Computed values

We ran transition-state theory on optB88-vdW//r2SCAN+rVV10 on MoO2Cl2 adsorbed on a full inhibitor layer of HCOOH (bound by HCOOH + NH2* → CHO2* + NH3; 4.3 per nm²), less one molecule per cell, on amorphous Si₃N₄ with 4.3 NH₂ and 4.3 NH per 100 Å² of surface (10 Pa gas pressure, 1.16 nm² cell) (remark: not checked against measurements; one patch of a glass that a learned potential made; the slab has a lower form; with estimated vibrations) and found that its log₁₀ of the equilibrium fractional surface coverage of the undissociated molecule at 400 °C, reactions excluded is -4.6.